{"compound": "clean RuO2(110) surface", "system": "surface Ru atom (bonded to 6 O; 1.1 Å below the surface's top heavy atom; one of 6 alike)", "method": "r²SCAN ΔSCF on r²SCAN+rVV10 geometries", "core-level Ru 3d5/2 binding-energy shift (relative to the substrate's own line) [eV]": 0.25, "initial-state part of the Ru 3d5/2 shift (relative to the substrate's own line) [eV]": 0.48, "final-state (screening) part of the Ru 3d5/2 shift (relative to the substrate's own line) [eV]": -0.23}